Calculations on the zinc-silicon pair (ZnGa–SiAs) in zinc-blende GaAs (charge -1, spin 1/2, about C3v symmetry, nucleus: As with 1 Zn at 2.43 Å and 3 Ga at 2.43 to 2.44 Å, 4.02 Å from the atom with the most spin, mean of 3 alike) with HSE06 yield an arsenic-75 quadrupolar coupling constant C_Q of -54.3 MHz, an EFG asymmetry parameter η of 0.26, a N↑ − N↓ in the atom's Voronoi cell of 0.035 electrons, a N_s↑ − N_s↓ in the atom's PAW sphere of 0.002 electrons, an integrated p spin density inside the atomic PAW sphere of 0.018 electrons and a d-orbital spin population in the atom's PAW sphere of 0.001 electrons.